Computed values

With r²SCAN, we obtain for Ca2Co2GaC [Immm] a magnetization M of 0.00 μ_B/atom. Calculations on Ho4GeO4 [Cmmm] with PBE (remark: 4f moments left out) yield a magnetization M of 0.00 μ_B/atom. With r2SCAN+rVV10, we obtain for TlCdI3 [Pnma] a magnetization M of 0.00 μ_B/atom. Calculations on EuHfIr2Pt4 [I4/mmm] with r²SCAN yield a magnetization M of 0.00 μ_B/atom.